DFT results

- Ni9PbGe2 (#164): DFT-PBEsol V/N 11.7 Å^3/atom